DFT results

Formula, Symmetry, Case, Theory, Displacement of Na from the lattice site in charge state +1 [angstrom]
HfO2, Pca21, Na on Hf's site, DD-RSH-CAM, 0.32